Formula  System  Functional  Remark  Result
OH-terminated amorphous HfO2 (6.7 OH nm⁻²)  surface O atom (bonded to 2 H and Hf; donating an H bond to F, donating an H bond to O; 1.2 Å below the adsorbate-free surface's top heavy atom) beside intact adsorbed BF3, coverage 0.84 per nm²  PBEsol ΔSCF on r²SCAN+rVV10 geometries  its lab check passed, but had no case like this; one small patch, and a learned potential made the glass; a bond of the surface opens  O 1s core-electron binding energy (CEBE) from the adsorbate-free substrate's vacuum level on a scale anchored to one measured line 537.77 eV; ΔBE(O 1s) vs. the substrate peak 3.26 eV
α-cristobalite SiO2(101) surface with 4.9 Si-CH3 groups per nm²  O atom (in CO2; bonded to C, and to Si of the surface) of reacted CO2 (turned into C2H3O2 (with CH3 from the slab, on Si)), coverage 0.61 per nm²  r²SCAN ΔSCF on r²SCAN+rVV10 geometries  its lab check passed, but had no case like this; other products may be lower  O 1s core-electron binding energy (CEBE) from the adsorbate-free substrate's vacuum level on a scale anchored to one measured line 537.96 eV; ΔBE(O 1s) vs. the substrate peak 1.14 eV; O 1s core-level shift excluding final-state screening, relative to the same line of the substrate 1.12 eV; ΔBE_final(O 1s) vs. substrate peak 0.02 eV
OH-terminated amorphous Al2O3 (7.2 OH nm⁻²)  surface O atom (bonded to H and Al, and to Si of the adsorbate; 0.1 Å below the adsorbate-free surface's top heavy atom) beside intact adsorbed Si2Cl6, coverage 0.90 per nm²  PBEsol ΔSCF on r²SCAN+rVV10 geometries  its lab check passed, but had no case like this; one small patch, and a learned potential made the glass; the surface is metastable, as it has a lower form; a bond of the surface opens  O 1s core-electron binding energy (CEBE) from the adsorbate-free substrate's vacuum level on a scale anchored to one measured line 538.62 eV; ΔBE(O 1s) vs. the substrate peak 2.58 eV